Computed values

When TaVC2 in P-6, No. 174 (cell parameters taken from TaNbC2) is calculated with WC, the N(E) within ~0.4 eV of E_F is 0.597 states/eV per atom.
When ordered Ta0.5Nb0.5N in P-6, No. 174 is calculated with PBEsol, the N(E) within ~0.4 eV of E_F is 0.118 states/eV per atom.
We ran PBE+D3(BJ) on Ag3CuIn8 in C222, No. 21 (-4.5% isotropic strain within the (001) plane) (remark: doubtful) and found that its N(E) within ~0.4 eV of E_F is 0.347 states/eV per atom.
We ran LDA on Ta2Ti3Si in P63/mmc, No. 194 (cell parameters taken from Ta2V3Si) and found that its N(E) within ~0.4 eV of E_F is 1.084 states/eV per atom.
When cubic Fe3O4 (+2.4% isotropic strain within the (001) plane) is calculated with r2SCAN (remark: not the ground state), the N(E) within ~0.4 eV of E_F is 0.454 states/eV per atom, the spin polarisation of the electronic states near the Fermi level is -99.75 % and the maximum spin magnetic moment on a single atom is 4.042 Bohr magnetons. As measured, unstrained Fe3O4 (Fd-3m) has an ordered moment of 3.6 μB (single crystal, for Fe, 298 K, B (octahedral) site, possibly 1.2% Ti, room temperature uncertain).
When Mo2CrN3 in Cmc21 is calculated with r2SCAN, the N(E) within ~0.4 eV of E_F is 0.617 states/eV per atom.
When YNbSe2Te2 in P-6m2, No. 187 is calculated with r2SCAN, the N(E) within ~0.4 eV of E_F is 0.796 states/eV per atom.
When B13Ge2 in R-3m, No. 166 is calculated with r2SCAN, the N(E) within ~0.4 eV of E_F is 0.134 states/eV per atom.
When CoAuAg6In4 in Cm, No. 8 is calculated with r2SCAN, the N(E) within ~0.4 eV of E_F is 0.403 states/eV per atom, the spin polarisation of the electronic states near the Fermi level is -29.74 % and the maximum spin magnetic moment on a single atom is 1.697 Bohr magnetons.
When Ta2V3Si in P63/mmc, No. 194 (+1.5% isotropic strain within the (0001) plane) is calculated with r2SCAN, the N(E) within ~0.4 eV of E_F is 1.008 states/eV per atom, the energy difference ΔE with respect to the unstrained lattice is 5.856 meV per atom and the mean in-plane stress (negative in compression) is 3.879 GPa.
We ran rSCAN on Nb4AlC3 MAX phase and found that its N(E) within ~0.4 eV of E_F is 0.306 states/eV per atom.
When RbAu4Cd6 in P-6m2 is calculated with PBEsol+D3, the N(E) within ~0.4 eV of E_F is 0.364 states/eV per atom.
When W2MoN3 in R32, No. 155 (R32 ordered phase, 67% dissimilar pairs) is calculated with PBE, the N(E) within ~0.4 eV of E_F is 0.528 states/eV per atom.
When Li8VO6 in R-3, No. 148 (ε_biax = +2.25% in the (0001) plane, all other strains zero) is calculated with PBE (remark: doubtful: the average over energy may be far from the value at the Fermi level itself, and can even change the other way), the N(E) within ~0.4 eV of E_F is 0.225 states/eV per atom.
When MoC in P3m1, No. 156 (+3% isotropic strain within the (0001) plane) is calculated with r2SCAN (remark: doubtful: the average over energy may be far from the value at the Fermi level itself, and can even change the other way), the N(E) within ~0.4 eV of E_F is 0.415 states/eV per atom.
When HfZrTi2Ge4Si4 in C222, No. 21 (uniaxial [010] strain of +0.75%) is calculated with LAK, the N(E) within ~0.4 eV of E_F is 0.324 states/eV per atom.
When InB5N5P in P3m1, No. 156 is calculated with r²SCAN+D3(BJ), the N(E) within ~0.4 eV of E_F is 0.217 states/eV per atom.
We ran r²SCAN+D4 on InCu3O2 in Cmme, No. 67 and found that its N(E) within ~0.4 eV of E_F is 0.212 states/eV per atom.
We ran PBE on TaNb5C6 in Pmm2, No. 25 (cell parameters taken from TaNb5N6) and found that its N(E) within ~0.4 eV of E_F is 0.675 states/eV per atom.
When HfZr2Ti3N6 in C2/m, No. 12 (-1% isotropic strain within the (001) plane) is calculated with PBEsol, the N(E) within ~0.4 eV of E_F is 0.408 states/eV per atom, the energy difference ΔE with respect to the unstrained lattice is 4.118 meV per atom and the mean in-plane stress (negative in compression) is -6.021 GPa.
When HfMoV2O8 in P2, No. 3 is calculated with r2SCAN, the N(E) within ~0.4 eV of E_F is 0.510 states/eV per atom, the spin polarisation of the electronic states near the Fermi level is 98.33 % and the maximum spin magnetic moment on a single atom is 1.566 Bohr magnetons.
We ran AM05 on PtCo2NiSi8 in R3m and found that its N(E) within ~0.4 eV of E_F is 0.229 states/eV per atom.
When PdCo4Si10 in I4/mmm, No. 139 is calculated with PBE, the N(E) within ~0.4 eV of E_F is 0.294 states/eV per atom.
When WIr3O8 in R-3, No. 148 (ε_biax = +2.4% in the (0001) plane, all other strains zero) is calculated with PBE, the N(E) within ~0.4 eV of E_F is 0.319 states/eV per atom.